First-principles data

| Formula | System | Functional | Result |
|---|---|---|---|
| the second transition state in the aqueous cleavage of the Ge-Si bond of GeH3-SiH3 (a cluster model of SiGe) by water (helped by NH3) | 3 further explicit waters, etchant at 1 mol/L, direct path with no adduct; at this point: H transfer | ωB97M-V/SMD//B3LYP-D4 | net atomic charge of the germanium centre from intrinsic atomic orbitals 0.79 e; IAO charge on the leaving Si -0.01 e |
| the third transition state in the aqueous cleavage of the Ge-Ge bond of GeH(GeH3)(OH)-GeH3 (a cluster model of germanium) by F⁻ with NH4⁺ | 3 further explicit waters, etchant at 1 mol/L, its parts already together, direct path with no adduct; at this point: H transfer | ωB97M-V/SMD//B3LYP-D4 | net atomic charge of the germanium centre from intrinsic atomic orbitals 1.05 e; IAO charge on the leaving Ge -0.13 e |